Simulation summary

Crystal, Symmetry, Case, Method, Result
triclinic TiAgF6, P-1, "Cu_i^× defect, 32-atom cell", HSE06 hybrid DFT, calculated energy of the lowest unoccupied state relative to the highest occupied state 0.042 eV; largest atomic spin magnetic moment 0.837 Bohr magnetons
TiCoGa2, -, "(001)-oriented film, about 9 Å thick (on the ordered crystal's own axes), with Si for the outermost Ga", DFT (PBEsol), DOS within ~0.2 eV of E_F 0.761 states/eV per atom
CsAlH2, Cmcm, "(100) surface, 5.9 Å film", N12-SX, calculated lowest direct band-gap energy E_dir 0.853 eV
tetragonal Y5GeTe4, I4/m, -, DFT (PBEsol), compression modulus 67 GPa
rhombohedral ordered Cd0.75Zn0.25S, R3m, "(11-20) facet, 8.1 Å film", r2SCAN meta-GGA, conduction band minimum below the vacuum level 4.05 eV
orthorhombic TaW3Mo8, Immm, "(001) facet, 4.7 Å film", DFT (PBEsol), calculated band gap E_g 0.00 eV
tetragonal IrCu2Al9, P4/mmm, "Va_Al^× defect (site 3 of 4), 48-atom cell, from the pure elements", MACE-MPA-0 (machine-learned potential), defect formation energy 0.30 eV
trigonal YSiTe3, P-31m, -, MACE-MPA-0+D3(BJ) (machine-learned potential), ΔH_f -0.74 eV/atom